DFT results

Within PBEsol, MAX-phase Zr₂InN is found to have a lattice constant a of 3.263 Å and a cell parameter along the c axis of 14.80 Å. Experiment gives Zr2InN (P63/mmc) a = 3.27, c = 14.83 Å (MAX phase). A Ta atom occupying a Ti lattice site (Ta_Ti) in ordered Hf₀.₅Ti₀.₅Si [Pmc2₁] (25% Ta) was studied in PBE, where its lattice constant a equals 3.729 Å, its b equals 5.142 Å, its cell parameter along the c axis equals 6.732 Å, its mean distance between the dopant and its 7 nearest neighbours equals 2.711 Å and its volumetric strain based on volume per atom equals 0.002 %. Cd2 Si2 Y1 [P3̄m1] was studied in PBEsol, where its lattice constant a equals 4.311 Å, its cell parameter along the c axis equals 6.717 Å, its D_calc equals 5.681 g/cm^3, its avg. NN distance rNN equals 2.682 Å and its mean nearest-neighbour (NN) distance of cadmium for a coordination number of 7 equals 2.885 Å. A 2D sheet of I2 Nb1 S2 was studied in r2SCAN, where its lattice constant a equals 7.197 Å, its b equals 11.75 Å and its thickness excluding van der Waals radii equals 4.060 Å. ordered W₀.₅Mo₀.₅Al₅ [P312] was studied in PBE, where its lattice constant a equals 4.913 Å and its cell parameter along the c axis equals 8.879 Å. Sb substituting for Nb in NbMoS4 [P-6m2] (under +3% of biaxial strain in the (0001) plane, 1 in 4) was studied in PBE+D3(BJ), where its lattice constant a equals 3.323 Å, its cell parameter along the c axis equals 11.91 Å, its mean distance between the dopant and its 6 nearest neighbours equals 2.611 Å and its volumetric strain based on volume per atom equals 0.234 %. Within rev-vdW-DF2, WMoSe3Te [P3m1] is found to have a lattice constant a of 3.359 Å and a cell parameter along the c axis of 26.64 Å. N4 O3 Si3 Y2 [P4̄2₁m] was studied in PBE, where its lattice constant a equals 7.641 Å and its cell parameter along the c axis equals 4.941 Å. Experimentally, it has a = 7.59, c = 4.92 Å.